Simulation summary

crystal & symmetry & case & theory & remark & result \\
\hline
ferroelectric RbH$_{2}$PO$_{4}$ & - & F$_\text{O}$ defect (next to 1 H and 1 P), 1-in-16 replacement & GGA-PBEsol & doubtful & net magnetic moment of the simulation cell (spin only) 0.407 μB; maximum local spin moment 0.009 μB \\
rubidium potassium mercury phosphide (Rb$_{2}$K$_{2}$HgP$_{2}$) & R-3m & S$_\text{P}$ defect, 1-in-8 replacement & HSE & doubtful & net magnetic moment of the simulation cell (spin only) 1 μB \\
zinc sulfide (ZnS) & P3m1 & vanadium-on-Zn substitution (site 3 of 8), 1-in-24 replacement & GGA-PBEsol & - & net magnetic moment of the simulation cell (spin only) 3 μB; maximum local spin moment 2.229 μB \\
TlSe-type InGaTe$_{2}$ & I4/mcm & P$_\text{In}$ defect, 1-in-8 replacement & HSE & - & net magnetic moment of the simulation cell (spin only) 2 μB; maximum local spin moment 0.723 μB \\
Sb$_{4}$Te$_{3}$ & R-3m & Nb$_\text{Sb}$ defect (6-fold site), 1-in-28 replacement & HSE & doubtful & net magnetic moment of the simulation cell (spin only) 4 μB \\
CsNiC$_{2}$N$_{2}$Cl & I4/mmm & Au$_\text{Ni}$ defect (next to 4 C), 1-in-4 replacement & GGA-PBEsol & doubtful & net magnetic moment of the simulation cell (spin only) 3.001 μB \\
SrCu$_{2}$B$_{2}$O$_{6}$ & I4/mcm & Ba$_\text{Sr}$ defect, 1-in-4 replacement & r2SCAN+D3(BJ) & not the ground state & net magnetic moment of the simulation cell (spin only) 8 μB; maximum local spin moment 0.669 μB \\
tetragonal AgGaS$_{2}$ & - & vanadium-on-Ag substitution, 1-in-8 replacement & r²SCAN & - & net magnetic moment of the simulation cell (spin only) 3.925 μB; maximum local spin moment 2.873 μB \\